Crystal & Symmetry & Functional & Real relative permittivity (n² − k²) at 633 nm & ε$_{2}$ at 633 nm \\
\hline
cubic Pd$_{7}$Ca & Fm$\bar{3}$m & DFT-r2SCAN & -8.6 & 16 \\
orthorhombic Au$_{10}$Pt$_{2}$La & Fmmm & DFT-r2SCAN & -4.3 & 19 \\
AuGeTe & Pmn21 & r2SCAN+rVV10 & 13 & 23 \\
tetragonal Rh$_{4}$Mg$_{8}$Ca & I4/mmm & DFT-r2SCAN & -5.1 & 13 \\